Computed values

Q: What does transition-state theory on ωB97M-V//r²SCAN+rVV10 give for the reaction C8H11O3Si* + H* → C8H12O3Si at a full inhibitor layer of trimethoxy(phenyl)silane (bound by SiPh(OMe)3 + H* → SiC8H11O2* + CH4O; 2.5 per nm²) on a-HfO2 with a surface OH coverage of 6.7 per nm² (1.19 nm² of surface per supercell) (remark: r2SCAN+rVV10 missed its lab check on layers' densities and losses; an unconfirmed saddle; one patch of a glass that a learned potential made; with estimated vibrations)?
A: The Ea(forward, 250 °C) in the Arrhenius rate law is 1.23 eV, the log10(kf/s⁻¹) at 250 °C is 1.1 and the decadic logarithm of the reverse reaction rate constant, k in s⁻¹, at 250 °C is 7.8.

Q: What does transition-state theory on r²SCAN+rVV10 give for the reaction HfCl4 → HfCl3* + Cl* at a full inhibitor layer of imidazole (bound by imidazole → C3H3N2* + ½ H2; 6.1 per nm²) on bare tungsten(110) (A = 1.48 nm², P = 10 Pa) (remark: not checked against measurements; the inhibitors move aside, over an unknown barrier; the product can fall back, so it assumes a further step that takes 1 s; with estimated vibrations)?
A: The log10 of the net rate per site in s⁻¹ at 150 °C, for this reaction in the absence of competing ones is -19.1, the log10 of the net rate per site in s⁻¹ at 250 °C, for this reaction in the absence of competing ones is -18.1 and the log10 of the net rate per site in s⁻¹ at 350 °C, for this reaction in the absence of competing ones is -17.4.

Q: What does r²SCAN+rVV10 give for the reaction [C2H4S2]H* + Hf(NMe2)4 → [C2H4S2]Hf(NMe2)3* + HNMe2 (Hf(NMe2)4 = tetrakis(dimethylamido)hafnium) at a full inhibitor layer of 1,2-ethanedithiol (bound by ethanedithiol → C2H5S2* + ½ H2; 3.2 per nm²) on bare Ru(0001) (1.57 nm² cell)?
A: The Bader partial charge on the reacting Hf atom in the transition-state structure is 2.40 e.

Task: estimate the optB88-vdW//r²SCAN+rVV10 result for the reaction C4H11O3Si* + H2 → Si(nBu)(OH)3 + H* at a full inhibitor layer of butyltrihydroxysilane (bound by Si(nBu)(OH)3 → SiC4H11O3* + H*; 2.8 per nm²) on methylated amorphous SiO2 with 2.8 Si-CH3/nm² and 1.4 OH/nm² (model of SiOCH) (1.45 nm² of surface per supercell) (remark: r2SCAN+rVV10 missed its lab check on layers' densities and losses; one patch of a glass that a learned potential made; the slab may have a lower form).
Answer: activation barrier from the adsorbed state 2.67 eV, apparent activation energy relative to the separated reactants 2.54 eV, reaction energy to the adsorbed products, relative to the separated reactants 1.45 eV, energy of the separated products relative to the separated reactants 2.54 eV and product desorption energy 1.09 eV

Task: estimate the transition-state theory on r²SCAN+rVV10 result for the reaction [C4H7O2]* + MoO2Cl2 → Cl* + [C4H7O2]MoO2Cl* at a full inhibitor layer of butanoic acid (bound by nPrCOOH → C4H7O2* + ½ H2; 5.6 per nm²) on bare TiN(100) (1.78 nm² cell, gas at 10 Pa) (remark: not checked against measurements; from a constrained structure, not a true saddle; in the adsorbed product the ligand only bridges to the surface; the constraint may raise the top; with estimated vibrations).
Answer: decadic logarithm of the reverse reaction rate constant, k in s⁻¹, at 400 °C 7.9

Q: What does transition-state theory on r²SCAN+rVV10 give for (1-ethyl-1,4-cyclohexadiene)(ethylbenzene)ruthenium adsorbed on a full inhibitor layer of 3-hexyne (bound by hexyne → C6H9* + ½ H2; 2.7 per nm²) on bare copper(111) (1.48 nm² of surface per supercell) (remark: not checked against measurements; with estimated vibrations)?
A: The log10 k_des (k_des in s⁻¹) for desorption of the intact molecule at 150 °C is 11.8.